{"formula": "MnNbS4", "sg": "C2/m", "xc": "r2SCAN+rVV10", "magnetic moment on the manganese atom [Bohr magnetons]": 3.41, "magnetic moment on the niobium atom [Bohr magnetons]": 0.23}
{"formula": "Co6MoNb", "sg": "P-6m2", "xc": "DFT (r2SCAN)", "magnetic moment on the niobium atom [Bohr magnetons]": -0.29, "magnetic moment on the molybdenum atom [Bohr magnetons]": -0.36}
{"formula": "UTl2Li2Se4", "sg": "C2/m", "xc": "r2SCAN+rVV10", "magnetic moment on the uranium atom [Bohr magnetons]": 2.00}
{"formula": "ReTlCl6", "sg": "R-3", "xc": "r2SCAN+rVV10", "magnetic moment on the rhenium atom [Bohr magnetons]": 1.25}
{"formula": "TiCuSrSe3", "sg": "Cmcm", "xc": "DFT (r2SCAN)", "magnetic moment on the titanium atom [Bohr magnetons]": 0.90}
{"formula": "Pu3CdRb4O12", "sg": "Im-3m", "xc": "DFT (r2SCAN)", "magnetic moment on the plutonium atom [Bohr magnetons]": 1.99}
{"formula": "In2Sr3Ba2", "sg": "C2/m", "xc": "DFT (r2SCAN)", "magnetic moment on the indium atom [Bohr magnetons]": -0.11}
{"formula": "RhCo5", "sg": "C2/m", "xc": "DFT (r2SCAN)", "magnetic moment on the rhodium atom [Bohr magnetons]": 0.87}
{"formula": "FeMnY2Ge2C", "sg": "Cm", "xc": "DFT (r2SCAN)", "magnetic moment on the manganese atom [Bohr magnetons]": 2.56, "magnetic moment on the iron atom [Bohr magnetons]": -1.86, "magnetic moment on the carbon atom [Bohr magnetons]": -0.06}
{"formula": "Cr8Mn3CuSe16", "sg": "R3m", "xc": "DFT (r2SCAN)", "magnetic moment on the copper atom [Bohr magnetons]": -0.16}
{"formula": "C4H6CuO6", "sg": "P21/c", "xc": "r2SCAN+rVV10", "magnetic moment on the copper atom [Bohr magnetons]": 0.72}
{"formula": "FeLiRbBr4", "sg": "I-4", "xc": "r2SCAN+U+rVV10", "magnetic moment on the iron atom [Bohr magnetons]": 3.59}
{"formula": "AlAu14Cr", "sg": "Amm2", "xc": "DFT (r2SCAN)", "magnetic moment on the chromium atom [Bohr magnetons]": 3.83}
{"formula": "KNiGa2(PO4)3·2H2O", "sg": "C2/c", "xc": "r2SCAN+U", "magnetic moment on the nickel atom [Bohr magnetons]": 1.73}
{"formula": "C7H9CoNO7", "sg": "P-1", "xc": "r2SCAN+U+rVV10", "magnetic moment on the cobalt atom [Bohr magnetons]": 2.61}
{"formula": "Sc5Sb2As2", "sg": "Cmce", "xc": "DFT (r2SCAN)", "magnetic moment on the antimony atom [Bohr magnetons]": -0.04, "magnetic moment on the arsenic atom [Bohr magnetons]": -0.04}
{"formula": "RhCdTeO6", "sg": "P-31c", "xc": "DFT (r2SCAN)", "magnetic moment on the rhodium atom [Bohr magnetons]": 0.49}
{"formula": "CaEuO2H2Br2", "sg": "P3m1", "xc": "DFT (r2SCAN)", "magnetic moment on the europium atom [Bohr magnetons]": 6.71}
{"formula": "IrF4", "sg": "P212121", "xc": "DFT (r2SCAN)", "magnetic moment on the iridium atom [Bohr magnetons]": 0.45}
{"formula": "Mn6C2N", "sg": "P-31m", "xc": "DFT (r2SCAN)", "magnetic moment on the manganese atom [Bohr magnetons]": 2.49, "magnetic moment on the carbon atom [Bohr magnetons]": -0.29, "magnetic moment on the nitrogen atom [Bohr magnetons]": -0.17}
{"formula": "AlAuSrBa", "sg": "R3m", "xc": "r2SCAN+rVV10", "magnetic moment on the barium atom [Bohr magnetons]": 0.06, "magnetic moment on the gold atom [Bohr magnetons]": 0.04, "magnetic moment on the aluminum atom [Bohr magnetons]": 0.06}
{"formula": "VMgRbCl6", "sg": "C2", "xc": "r2SCAN+U+rVV10", "magnetic moment on the vanadium atom [Bohr magnetons]": 1.75}
{"formula": "NpFeSrO5", "sg": "C2/c", "xc": "r2SCAN+U", "magnetic moment on the iron atom [Bohr magnetons]": 3.29, "magnetic moment on the neptunium atom [Bohr magnetons]": 1.06}
{"formula": "RhTiSc", "sg": "P4/nmm", "xc": "DFT (r2SCAN)", "magnetic moment on the scandium atom [Bohr magnetons]": 0.36, "magnetic moment on the rhodium atom [Bohr magnetons]": 0.06}